{"compound": "MnNiCu", "space_group": "I4mm", "method": "r²SCAN", "remark": "without LO-TO splitting", "ω_max(Γ) [cm^-1]": 256}
{"compound": "CdAl3N", "space_group": "No. 221", "system": "cell parameters taken from CdSc3N", "method": "MACE-MPA-0 (machine-learned potential)", "remark": "without LO-TO splitting", "ω_max(Γ) [cm^-1]": 194}
{"compound": "In3PAs2", "space_group": "P3m1", "method": "PBEsol", "remark": "without LO-TO splitting", "ω_max(Γ) [cm^-1]": 305}
{"compound": "YTaB4", "space_group": "P6/mmm", "method": "PET-OMat-S (machine-learned potential)", "remark": "without LO-TO splitting", "ω_max(Γ) [cm^-1]": 748}